{"compound": "Ti3RuCu4", "space_group": "P4/mmm", "method": "AM05", "total magnetic moment per atom [μ_B/atom]": 0.00}